Calculated properties

Mo/o-Hf₀.₅Zr₀.₅O₂/Mo stack in short circuit ((001)-oriented Pca2_1 film, (110)-oriented metal), 8 cation planes thick, ordered alloy, bcc Mo strained to fit the film, single domain, polarization counted from cubic fluorite, with In in place of all the outermost cations and 1/2 O removed for each outermost cation at its top interface, polarized toward the top interface, at the interface that the polarization points away from / r2SCAN+rVV10 (remark: not checked against measurements; an interface reacted) / 2D density of Zr(film)···Mo(electrode) close contacts: 13.9 per nm² / smallest interatomic separation between film-side Zr and electrode-side Mo: 2.95 Å / mean contact distance between the film's zirconium and the electrode's molybdenum atoms: 3.43 Å